{"formula": "CsICl₂", "sg": "R3̄m", "xc": "DD-RSH-CAM with spin-orbit coupling", "theoretical DD-RSH-CAM minimum direct gap minus fundamental gap [eV]": 0.25}
{"formula": "LuSrS₂", "sg": "R3̄m", "xc": "DFT-r2SCAN", "formation enthalpy [eV atom⁻¹]": -2.24}